{"compound": "Co5Al4Si2", "space_group": "Immm", "method": "r2SCAN", "bulk modulus B0 [GPa]": 177}
{"compound": "Cs2Co2O5", "space_group": "Cm", "method": "r2SCAN+U", "site magnetic moment (max.) [Bohr magnetons]": 2.79, "volume magnetization μ0M [T]": 0.00, "FM stabilisation energy against the most favourable competing order [meV per magnetic atom]": -387}
{"compound": "A15 Zr3Pb", "method": "r2SCAN", "atomic volume [Å3/atom]": 22.9}
{"compound": "Li2BeH4", "space_group": "P21/c", "method": "r2SCAN", "calculated VBM–CBM gap [eV]": 4.94}
{"compound": "TmCo3B2", "space_group": "P6/mmm", "method": "PBE", "remark": "4f moments left out", "magnetization M [μB/atom]": 0.00}
{"compound": "KNi2TeO6", "space_group": "P312", "method": "PBE", "site magnetic moment (max.) [Bohr magnetons]": 1.24, "volume magnetization μ0M [T]": 0.23, "unsigned degree of spin polarisation at EF [%]": 100, "FM stabilisation energy against the most favourable competing order [meV per magnetic atom]": 0.0}
{"compound": "RbLu2TaO6", "space_group": "Cm", "method": "r2SCAN+rVV10", "formation energy [eV atom⁻¹]": -3.37}
{"compound": "ZnMnF4", "space_group": "I4_1md", "method": "r2SCAN", "magnetization M [μB/atom]": 0.00}